Task: estimate the r2SCAN+U result for Sr₃Ta₂VO₉ (#164).
Answer: magnitude of the V quadrupole coupling constant 0.159 MHz and highest ν_NQR(V) 0.033 MHz

Q: What does DFT-r2SCAN give for Mn₅Pd₆Al (#71)?
A: The magnetic moment is 0.00 μB/atom.

Q: What does r2SCAN shifted to the HSE06 gap give for Na₂SrAl₄Si₄O₁₆ (#45)?
A: The absorption threshold for vertical transitions at α = 1 μm⁻¹ is 7.40 eV, the calculated absorption threshold measured from the band-gap energy is 0.78 eV, the absorption threshold for vertical transitions at α = 10 μm⁻¹ is 8.16 eV, the linear absorption coefficient (direct transitions, 589 nm) is 0.00 per μm and the ideal solar cell efficiency η (thickness L = 0.5 μm, direct absorption) is 0.0 %.

Task: estimate the r2SCAN+U+rVV10 result for Rb₂TlMoBr₆ (#59).
Answer: E_hull 48 meV per atom, volumetric mass density 4.24 g/cm3 and spin-orbit-corrected formation energy per atom -1.305 eV atom⁻¹

Task: estimate the r2SCAN shifted to the HSE06 gap result for NaGaTeO5 (C2/c).
Answer: refractive index (589 nm, 57° from c) 1.82, refractive index n at 32° from [100] (λ = 589 nm) 1.82 and index of refraction along b at a wavelength of 589 nm 1.83

Task: estimate the DFT-r2SCAN result for VCr2Ga2 (C2/m).
Answer: Cr–Ga nearest-neighbor distance 2.65 Å and V–Cr nearest-neighbor distance 2.66 Å

Q: What does DFT-r2SCAN give for tetragonal potassium bifluoride?
A: The H–F nearest-neighbor distance is 1.14 Å and the K–F nearest-neighbor distance is 2.74 Å.

Task: estimate the DFT-r2SCAN result for Cu5Al2 (Cccm).
Answer: reflectance at 450 nm 48 %, reflectance at 550 nm 77 %, reflectance at 633 nm 80 % and reflectance at 650 nm 80 %

Q: What does r2SCAN+U+rVV10 give for Cu₂VBr₆ (#15)?
A: The partial DOS of Cu 3d states at EF per eV and Cu atom is 0.35, the partial DOS of V 3d states at EF per eV and V atom is 0.056 and the partial DOS of Br 4p states at EF per eV and Br atom is 0.094.

Task: estimate the DFT-r2SCAN result for Ba₂In₃Ge (#8).
Answer: electronic DOS at the Fermi energy 0.39 per eV per atom

Task: estimate the DFT-r2SCAN result for YIn2Al (P4/mmm).
Answer: reflectance at 450 nm 69 %, reflectance at 550 nm 73 %, reflectance at 633 nm 68 % and reflectance at 650 nm 68 %

Task: estimate the r2SCAN+rVV10 result for ThSbSe (P4/nmm).
Answer: CIE L* 64, CIELAB a* 2, CIELAB b* -9 and chroma C* 9

Q: What does DFT-r2SCAN give for NbFeGe (#38) (remark: metallic, and in good metals electrons carry most of the heat)?
A: The B/G ratio is 2.01, the longitudinal wave velocity is 5.87 km s⁻¹, the transverse wave speed cT is 3.21 km s⁻¹, the mean acoustic wave velocity is 3.58 km s⁻¹, the Debye temperature TD is 435 K and the minimal lattice thermal conductivity (k_min) is 1.1 W/m·K.

Task: estimate the DFT-r2SCAN result for Hf2Pd3Pt3 (Pmmm).
Answer: CIE L* 82, CIELAB a* -1, CIELAB b* -1 and chroma C* 1

Q: What does DFT-r2SCAN give for V6MnNi (Pm-3)?
A: The vanadium electric field gradient (Vzz) is 4.23 ×10²¹ V/m², the EFG asymmetry parameter η at the V site is 0.50, the magnitude of the V quadrupole coupling constant is 5.32 MHz, the highest ν_NQR(V) is 1.11 MHz, the manganese electric field gradient (Vzz) is 0.00 ×10²¹ V/m² and the nickel electric field gradient (Vzz) is 0.00 ×10²¹ V/m².

Task: estimate the DFT-r2SCAN result for CaCu₂F₉ (#150).
Answer: calculated band-gap energy 0.26 eV